Calculated properties

Calculations on Ca2Cl3F [Pmn21] with WC (remark: doubtful: the cell and its end members may not have kept one structure) yield an energy relative to the composition-weighted average of CaF2 and CaCl2 in their Pnma forms of 38.45 meV atom⁻¹.
Calculations on monoclinic Ca4Cl5F3 [Pm, no. 6] with DFT (r2SCAN) (remark: doubtful: the cell and its end members may not have kept one structure) yield an energy relative to the composition-weighted average of CaF2 and CaCl2 in their Pnma forms of 35.26 meV atom⁻¹.